First-principles data

crystal & system & theory & remark & IR intensity per cell with the field normal to the surface [km/mol] \\
\hline
β-Si3N4(0001) (OH: 6.0 nm⁻², NH: 6.0 nm⁻²) & band of the symmetric Hf-Cl stretch of Cl bonded to Hf (one mode per cell) at the reacting site after the step O-H* + HfCl4 → O-HfCl3* + HCl, cell covering 1.5 square nanometres & rev-vdW-DF2 & not checked against measurements; the product may have lower forms; less sure, as it couples to atoms that were held & 7.5 \\
α-cristobalite SiO2(101) slab bearing 4.9 single silanols (≡Si-OH) per square nanometer of surface & band of the O-H stretch of OH bonded to Hf (the 3rd highest in wavenumber of 3 such; one mode per cell) at the reacting site after the step O-Hf(NEtMe)(OH)2* + H2O → O-Hf(OH)3* + HNEtMe (earlier: Hf(NEtMe)4 binds at O-H and loses NEtMe as HNEtMe, then H2O replaces the grafted group's NEtMe with OH, releasing HNEtMe (twice)), cell covering 1.6 square nanometres & r2SCAN+rVV10 & not checked against measurements; the product may have lower forms & 22 \\